Simulation summary

| Crystal | System | Method | Effective number of nearest neighbors of N | Mean bond length of nitrogen atoms [angstrom] |
|---|---|---|---|---|
| Li-P codoped zincblende AlN with 8.33% and 8.33% of the cations replaced, respectively | zero stress, one Al40Li4P4N48 special quasirandom structure (SQS) | r2SCAN+rVV10 | 3.6 | 1.852 |